compound & symmetry & theory & E(VB) − E(VB−1) [eV] \\
\hline
NdHF10B2 & P21/m & r2SCAN & 0.11 \\
Rb2LiAg3F12 & R-3 & r2SCAN & 0.03 \\